Simulation summary

| compound | space group | method | remark | highest phonon wavenumber at q = 0 (without LO–TO splitting) [1/cm] |
|---|---|---|---|---|
| CaTiTeO6 | P-31c | r2SCAN | without LO-TO splitting | 718 |